DFT results

Crystal, Symmetry, Functional, Remark, Energy of mixing from ScO2 and ScS2 in the C2/m structure [meV/atom]
Sc4S7O, Cm, HSE, doubtful: it includes the strain energy of another functional's geometry, 83.44